Computed values

crystal & space group & case & theory & remark & result \\
\hline
GaN(0001) with NH3 adsorbed on a quarter of the first-layer Ga atoms and NH2 on all the others & - & surface N atom (bonded to 3 H and Ga; donating 2 H bonds to N, donating an H bond to O; 0.1 Å below the adsorbate-free surface's top heavy atom) beside reacted HCOOH (split into CHO2 (with no bond to the surface) and H (on N)), adsorbate coverage of 0.95 per nm² & r²SCAN ΔSCF on r²SCAN+rVV10 geometries & its lab check passed, but had no case like this; the slab has an unscreened polarization field; other products may be lower & final-state (screening) part of the N 1s shift (relative to the substrate's own line) 1.51 eV \\
Hf-for-B substitution in a suspended h-BN monolayer & - & - & HSE06 & depends on the cell's size; the electrons may not be bound; such values missed their lab check & transition level above valence band (0/-1) 5.70 eV; transition level relative to the vacuum level (0/-1) -0.87 eV \\
monoclinic hafnium oxide & P2_1/c & calcium-on-hafnium substitution paired with a tungsten-on-hafnium substitution (Ca_Hf–W_Hf), charge -2, spin 1, about C1 symmetry, nucleus: Hf with 7 O at 2.05 to 2.23 Å, 3.41 Å from the atom with the most spin & HSE06 & hardly checked against measurements for such a metal; the isotropic part lacks core polarization & principal ¹⁷⁷Hf hyperfine value (smallest in size) 4.49 MHz; principal ¹⁷⁷Hf hyperfine value (middle in size) 4.77 MHz; principal ¹⁷⁷Hf hyperfine value (largest in size) 5.10 MHz \\
SiHCl3 adsorbed on bare rutile SnO2(110) & - & coverage 0.78 per nm², intact & r²SCAN+rVV10 & at best metastable, as a reacted form is lower in r2SCAN+rVV10 & deformation energy of the surface 0.07 eV; deformation energy of the adsorbate 0.07 eV; interaction energy of the deformed adsorbate and surface -1.25 eV; nonlocal dispersion term of the adsorption energy -0.42 eV; zero-point energy change on adsorption 0.02 eV; highest harmonic wavenumber of the adsorbate 2362 cm-1 \\